| Compound | Case | Method | Remark | Result |
|---|---|---|---|---|
| 21.7 O per nm² adsorbed on fully H-capped Ge(111) (one H on every topmost Ge) | reaction 1/2 O2(g) → O(surface), 1.25 nm² cell | rev-vdW-DF2//r²SCAN+rVV10 | r2SCAN+rVV10 missed its lab check on metals; a rebuilt layer, which a real surface needn't reach | mean reaction energy (from zero up to this coverage) -2.51 eV; mean reaction energy (from 14.4 per nm² up to this coverage) -2.63 eV |
| (2×1)-reconstructed Si(100) with one Br on every dimer atom after Br→F exchange of 6.8 per nm² | reaction Br(surface) + HF(g) → F(surface) + HBr(g), 1.18 nm² cell | RPBE//r²SCAN+rVV10 | r2SCAN+rVV10 missed its lab check on metals | mean reaction energy (from zero up to this coverage) -0.24 eV; mean reaction energy (from 5.1 per nm² up to this coverage) -0.15 eV |
| initially bare Rh(111), after adsorbing 24.1 O per nm² | reaction O(g) → O(surface), 0.75 nm² cell | r²SCAN+rVV10 | this method missed its lab check; a rebuilt layer, which a real surface needn't reach; r2SCAN+rVV10's magnetism here may be an artefact | mean reaction energy (from zero up to this coverage) -4.25 eV |
| (111) surface of bixbyite Y₂O₃, initially bare, after O→S exchange of 0.5 per square nanometre | reaction O(surface) + 1/2 S2(g) → S(surface) + 1/2 O2(g), 1.94 nm² cell | rev-vdW-DF2//r²SCAN+rVV10 | not checked against measurements | mean reaction energy (from zero up to this coverage) 1.46 eV |
| initially unpassivated niobium (110) surface with nitrogen adsorbed to an areal density of 3.3 atoms/nm² | reaction NH3(g) → N(surface) + 3/2 H2(g), 0.92 nm² cell | rev-vdW-DF2//r²SCAN+rVV10 | r2SCAN+rVV10 missed its lab check | mean reaction energy (from zero up to this coverage) -1.98 eV |
| initially unpassivated aluminum (100) surface with nitrogen adsorbed to an areal density of 0.8 atoms/nm² | reaction 1/2 N2(g) → N(surface), 1.27 nm² cell | r²SCAN+rVV10 | this method missed its lab check; a rebuilt layer, which a real surface needn't reach | mean reaction energy (from zero up to this coverage) -1.20 eV |
| Cl adsorbed on clean In₀.₅Ga₀.₅As(110), coverage 4.1 nm⁻² | reaction Cl(g) → Cl(surface), 1.46 nm² cell | RPBE//r²SCAN+rVV10 | r2SCAN+rVV10 missed its lab check on metals; a rebuilt layer, which a real surface needn't reach; the alloy is an ordered stand-in | mean reaction energy (from zero up to this coverage) -2.75 eV |
| initially bare GaN(10-10), after adsorbing 4.1 Cl per nm² | reaction 1/2 Cl2(g) → Cl(surface), 0.99 nm² cell | (RPA+rSE)@PBEsol//r²SCAN+rVV10 | not checked against measurements | mean reaction energy (from zero up to this coverage) -1.51 eV |
| initially unpassivated 4H-SiC(11-20) with 3.7 nm⁻² adsorbed S | reaction S(g) → S(surface), 1.07 nm² cell | RPBE//r²SCAN+rVV10 | r2SCAN+rVV10 missed its lab check on metals | mean reaction energy (from zero up to this coverage) -4.30 eV |
| initially clean anatase TiO₂(001) after substitution of 5.5 O atoms per nm², each by 2 Cl | reaction O(surface) + 2 HCl(g) → 2 Cl(surface) + H2O(g), 1.28 nm² cell | HSE06//r²SCAN+rVV10 | not checked against measurements; a rebuilt layer, which a real surface needn't reach; the starting surface has a lower form | mean reaction energy (from zero up to this coverage) -1.01 eV; mean reaction energy (from 3.1 per nm² up to this coverage) -0.24 eV |
| initially unpassivated iridium (100) surface with fluorine adsorbed to an areal density of 0.9 atoms/nm² | reaction 1/2 F2(g) → F(surface), 1.18 nm² cell | rev-vdW-DF2//r²SCAN+rVV10 | r2SCAN+rVV10 missed its lab check | mean reaction energy (from zero up to this coverage) -2.69 eV |
| initially bare W(100), after adsorbing 30.0 F per nm² | reaction 1/2 F2(g) → F(surface), 0.80 nm² cell | rev-vdW-DF2//r²SCAN+rVV10 | r2SCAN+rVV10 missed its lab check; a rebuilt layer, which a real surface needn't reach; r2SCAN+rVV10's magnetism here may be an artefact | mean reaction energy (from zero up to this coverage) -3.59 eV; mean reaction energy (from 20.0 per nm² up to this coverage) -3.12 eV |